{"compound": "hexagonal BaLiSi", "space_group": "P6_3/mmc", "method": "HSE12s+SOC", "remark": "doubtful: it relaxed to a cell whose proportions differ from the given one's by over 8%", "calculated band gap [eV]": 0.0}
{"compound": "cubic AuSnBi", "space_group": "F-43m", "method": "LDA", "mean Fermi velocity [10⁵ m/s]": 7.725}